Calculated properties

compound & symmetry & method & remark & density of states within about 0.2 eV of the Fermi level [states/eV per atom] & spin polarisation near the Fermi level [%] \\
\hline
Fe$_2$Ga$_2$S$_5$ & P$\bar{3}$m1, no. 164 & r2SCAN+rVV10 & not the ground state; doubtful: the cell isn't fully relaxed & 0.596 & -99.99 \\